First-principles data

formula  case  functional  remark  defect charge q stable over the whole Si$_{0.75}$Ge$_{0.25}$ bandgap [e]
a regular Si-Si bond near the interface of SiO2 on Si0.75Ge0.25(001) strained to Si  1.6 Å into the Si0.75Ge0.25 from interface 1  HISS  one site in one model; shallow levels aren't counted  0.00
Si vacancy with added 4 H near the interface of HfO2/SiO2 on Si0.75Ge0.25(001) strained to Si  3.1 Å beneath interface 1 in Si$_{0.75}$Ge$_{0.25}$, upper (001) Si$_{0.75}$Ge$_{0.25}$–SiO$_2$ interface  HISS  one site in one model; shallow levels aren't counted  0.00